DFT results

| Compound | Symmetry | System | Method | avg. NN distance rNN [Å] | Film thickness t from the outermost nuclear positions [Å] | min. internuclear distance [Å] |
|---|---|---|---|---|---|---|
| (110)-oriented cubic ScMnRh2 surface | No. 225 | 8.7 Å thick | DFT (PBEsol) | 2.616 | 6.814 | 2.566 |